Calculated properties

When acid hydrolysis of the Si–N bond in the silicon nitride cluster model SiF₃-N(SiH₃)₂ by H₃O⁺ in aqueous solution (2 extra explicit H2O, [etchant] = 1 M, associative pathway) is calculated with ωB97M-V/SMD//B3LYP-D4 (remark: this method missed its lab check; ωB97M-V's Si-N barriers are far below those from measured etch rates), the ΔG‡(25 °C, largest rise from reactants or any earlier minimum) is 74.1 kJ mol⁻¹, the common logarithm of the transition-state theory (TST) rate per bond per second in 1 molar etchant at 25 °C is -0.2 and the log k2 (Eyring, per bond, k2 in M⁻¹ s⁻¹, 25 °C, infinite dilution) is -0.2.